Calculated properties

K2PdZnCdCl8 (Cm)
functional: r2SCAN
remark: doubtful: it includes the strain energy of another functional's geometry
alloy formation enthalpy from the C2/m parent compounds K2PdZn2Cl8 and K2PdCd2Cl8: 5.967 meV/atom